Calculated properties

Q: What does harmonic transition-state theory on rev-vdW-DF2 give for the reaction Pt(cyclo[CH2CH2CHCHCH2CHCHCH])(CH3)2* → Pt(CH3)2* + cyclo[CH2CH2CHCHCH2CHCHCH]* on Si-terminated PtSi(011) (axes b < a < c) (remark: this method missed its lab check on barriers; a pose with a barely broken bond is lower; the surface itself rearranges; the saddle is mainly another motion than the bond's breaking)?
A: The base-10 logarithm of the per-site reverse rate constant in s⁻¹ at 300 °C and unit coverages is -4.1.

Q: What does harmonic transition-state theory on RPBE//rev-vdW-DF2 give for the reaction SiI2OCH3* → SiIOCH3* + I* on Si-terminated NbSi2(10-12) (remark: the surface itself rearranges)?
A: The base-10 logarithm of the per-site reverse rate constant in s⁻¹ at 300 °C and unit coverages is 9.1.

Task: estimate the harmonic transition-state theory on r²SCAN+rVV10//rev-vdW-DF2 result for the reaction Ru(CH2CHCH2)(CH2CCH2)(cod)* → Ru(CH2CHCH2)(cod)* + CH2CCH2* on Ru(0001) (cod: 1,5-cyclooctadiene) (remark: the same calculation in rev-vdW-DF2 missed its lab check on barriers; the barrier may be far too high, as the path may not begin at the reactant's lowest pose).
Answer: base-10 logarithm of the per-site reverse rate constant in s⁻¹ at 300 °C and unit coverages 3.4

Q: What does harmonic transition-state theory on r²SCAN+rVV10//rev-vdW-DF2 give for surface reaction Rh(CH3C(O)CHC(CH2)O)(C2H4)2* = Rh(C2H4)2* + CH3C(O)CHC(CH2)O* at Rh(211) (remark: the same calculation in rev-vdW-DF2 missed its lab check on barriers; a pose with a barely broken bond is lower; the slab's lower magnetic state isn't used)?
A: The base-10 logarithm of the per-site reverse rate constant in s⁻¹ at 300 °C and unit coverages is 3.3.

Q: What does harmonic transition-state theory on optB88-vdW//rev-vdW-DF2 give for the reaction Cu(dmap)2* → Cu(CH3N(CH3)CH2CH(CH2)O)(dmap)* + H* on Al-terminated θ-CuAl2(001) (dmap: 1-dimethylamino-2-propoxide) (remark: the same calculation in rev-vdW-DF2 missed its lab check on barriers; a bond is so stretched that an adsorbate may be little more than its pieces)?
A: The base-10 logarithm of the per-site reverse rate constant in s⁻¹ at 300 °C and unit coverages is 2.5.

Task: estimate the harmonic transition-state theory on RPBE//rev-vdW-DF2 result for *MoBr4 → *MoBr3 + *Br on Mo(110) predosed with nitrogen to 8.0 atoms nm⁻² (1.12 nm² cell) (remark: an adsorbed state may be short-lived; the saddle has no imaginary mode on a rigid slab; the layer rearranges into a higher form than its reference, and a lower one may exist).
Answer: base-10 logarithm of the per-site reverse rate constant in s⁻¹ at 300 °C and unit coverages 5.7

Q: What does harmonic transition-state theory on r²SCAN+rVV10//rev-vdW-DF2 give for the reaction Co(tmeda)Cl2* → Co(tmeda)Cl* + Cl* on Co/Si-terminated CoSi(100) (tmeda: tetramethylethylenediamine) (remark: the same calculation in rev-vdW-DF2 missed its lab check on barriers; the slab's lower magnetic state isn't used)?
A: The base-10 logarithm of the per-site reverse rate constant in s⁻¹ at 300 °C and unit coverages is 13.0 and the common logarithm of the reaction probability per molecule striking the surface from the gas at 300 °C is 0.0.

Q: What does harmonic transition-state theory on optB88-vdW//rev-vdW-DF2 give for the reaction NH3* + F* → NH2* + HF* on Si-terminated tetragonal MoSi2(112) (remark: the same calculation in rev-vdW-DF2 missed its lab check on barriers; a lower minimum than the products' lies just after the saddle)?
A: The base-10 logarithm of the per-site reverse rate constant in s⁻¹ at 300 °C and unit coverages is 12.8.

Task: estimate the harmonic transition-state theory on rev-vdW-DF2 result for Al(CH3CH(CH2)CH3)Br* decomposition to AlBr* and CH3CH(CH2)CH3* on the Al termination of Al3Ta(110) (remark: this method missed its lab check on barriers; the surface itself rearranges).
Answer: base-10 logarithm of the per-site reverse rate constant in s⁻¹ at 300 °C and unit coverages 8.4

Q: What does harmonic transition-state theory on r²SCAN+rVV10//rev-vdW-DF2 give for the reaction chd* → cyclo[CH2CHCHCHCHCH]* + H* on Si-terminated C49-TiSi2(021) (axes a < c < b) (chd: 1,3-cyclohexadiene) (remark: the same calculation in rev-vdW-DF2 missed its lab check on barriers; the surface itself rearranges)?
A: The base-10 logarithm of the per-site reverse rate constant in s⁻¹ at 300 °C and unit coverages is 3.6.

Q: What does harmonic transition-state theory on RPBE//rev-vdW-DF2 give for the reaction AlH(CH3)2F* + TiF3* → Al(CH3)2F* + TiHF3* on Al-terminated γ-TiAl(110)?
A: The base-10 logarithm of the per-site reverse rate constant in s⁻¹ at 300 °C and unit coverages is 7.7.

Task: estimate the harmonic transition-state theory on optB88-vdW//rev-vdW-DF2 result for the elementary step CoH(PF2)(PF3)* → CoH(PF3)* + PF2* on CoAl(110) with mixed Al/Co termination (remark: the same calculation in rev-vdW-DF2 missed its lab check on barriers; a ligand is bound by another atom than usual; the program warned about an electronic state).
Answer: base-10 logarithm of the per-site reverse rate constant in s⁻¹ at 300 °C and unit coverages 7.5

Q: What does harmonic transition-state theory on rev-vdW-DF2 give for the reaction SiCl* → Cl* + Si* on Sc/Si-terminated ScSi(010) (axes c < a < b) (remark: this method missed its lab check on barriers; the program warned about an electronic state)?
A: The base-10 logarithm of the per-site reverse rate constant in s⁻¹ at 300 °C and unit coverages is 2.1.

Task: estimate the harmonic transition-state theory on rev-vdW-DF2 result for SiBrI3(ads) → SiBrI2(ads) + I(ads) on Si-terminated tetragonal WSi2(112) (remark: this method missed its lab check on barriers).
Answer: base-10 logarithm of the per-site reverse rate constant in s⁻¹ at 300 °C and unit coverages 8.7 and common logarithm of the reaction probability per molecule striking the surface from the gas at 300 °C 0.0

Task: estimate the harmonic transition-state theory on optB88-vdW//rev-vdW-DF2 result for the dissociation step *Ir(CO)4 → *Ir(CO)3 + *CO on the (111) facet of Ir (remark: the same calculation in rev-vdW-DF2 missed its lab check on barriers).
Answer: base-10 logarithm of the per-site reverse rate constant in s⁻¹ at 300 °C and unit coverages 4.6

Task: estimate the harmonic transition-state theory on r²SCAN+rVV10//rev-vdW-DF2 result for surface reaction Co(CH3N(CH3)CH2CHN(CH3)CH3)Cl2* = CoCl2* + CH3N(CH3)CH2CHN(CH3)CH3* at Co(0001) (remark: the same calculation in rev-vdW-DF2 missed its lab check on barriers; its magnetic state may differ from rev-vdW-DF2's; a reactant or product has no intact minimum).
Answer: base-10 logarithm of the per-site reverse rate constant in s⁻¹ at 300 °C and unit coverages 5.4

Task: estimate the harmonic transition-state theory on optB88-vdW//rev-vdW-DF2 result for dissociation of adsorbed cyclo[C(CH2CH3)(SiH)CHCHCHCH] into cyclo[C(CH2CH3)(Si)CHCHCHCH]* and H* on Ni/Si-terminated NiSi(111) (remark: the same calculation in rev-vdW-DF2 missed its lab check on barriers).
Answer: base-10 logarithm of the per-site reverse rate constant in s⁻¹ at 300 °C and unit coverages 4.5

Task: estimate the harmonic transition-state theory on r²SCAN+rVV10//rev-vdW-DF2 result for the surface reaction MoOBr4(ads) → MoBr4(ads) + O(ads) on the Mo/N-terminated (001) plane of β-Mo2N (remark: the same calculation in rev-vdW-DF2 missed its lab check on barriers; may include the slab's own magnetism; the path may rise further; a much lower path may exist; only an estimate, as no saddle converged; further bonds break past the saddle).
Answer: base-10 logarithm of the per-site reverse rate constant in s⁻¹ at 300 °C and unit coverages -7.0

Task: estimate the harmonic transition-state theory on r²SCAN+rVV10//rev-vdW-DF2 result for the surface reaction TiHF3* + H* → TiF3* + H2* on the Al-terminated Al3Ti(110) surface (remark: the same calculation in rev-vdW-DF2 missed its lab check on barriers; may include the slab's own magnetism; the saddle is only one stage's, and another may be higher; DFT didn't follow the whole path).
Answer: base-10 logarithm of the per-site reverse rate constant in s⁻¹ at 300 °C and unit coverages 8.5

Task: estimate the harmonic transition-state theory on rev-vdW-DF2 result for Ta(CH3)2(NH)Cl2* → Ta(CH3)2NCl2* + H* on the N-terminated ε-TaN(10-11) surface (remark: this method missed its lab check on barriers; a reactant or product has no intact minimum).
Answer: base-10 logarithm of the per-site reverse rate constant in s⁻¹ at 300 °C and unit coverages -1.7

Task: estimate the harmonic transition-state theory on RPBE//rev-vdW-DF2 result for the reaction SiH3SiHSiH3* → SiH3SiH* + SiH3* on Si-terminated MnP-type RhSi(011) (axes b < a < c).
Answer: base-10 logarithm of the per-site reverse rate constant in s⁻¹ at 300 °C and unit coverages 5.0

Task: estimate the harmonic transition-state theory on RPBE//rev-vdW-DF2 result for SiF2I2(ads) → SiF2I(ads) + I(ads) on Si-terminated IrSi(011) (axes b < a < c).
Answer: base-10 logarithm of the per-site reverse rate constant in s⁻¹ at 300 °C and unit coverages -4.2 and common logarithm of the reaction probability per molecule striking the surface from the gas at 300 °C -9.3